crystal & space group & case & theory & static dielectric constant \\
\hline
GeSiO$_4$ & Cmmm, orthorhombic & +1% [100] uniaxial strain & DFT (PBE) & 14 \\